Calculated properties

DFT-PBEsol run on PtTl2F6 [P-3m1, #164] finished: median photon energy of the optical transitions = 6.846 eV
HSE12s run on Ta2Co5NiAl4 [I4/mmm, #139] finished: volume = 12 Å^3/atom
DFT-PBEsol run on NaHgSe [C2/m] finished: polycrystalline transverse sound velocity = 0.836 km s⁻¹, θD from the mean sound velocity = 92.89 K
DFT (r2SCAN) run on Yb2Eu2Bi2O [I4/mmm], +3% biaxial strain in the (001) plane (remark: 4f moments left out) finished: net spin moment = 2.0 μ_B/atom